## SeZn, substitutional Ge impurity at the Zn site, charge 0, atom: Se with 3 Zn at 2.44 Å and 1 Ge at 2.67 Å, 2.7 Å from the defect
r²SCAN results
ground-state Bader charge of Se: -0.80 e
defect-induced change in the Bader charge on selenium: 0.01 e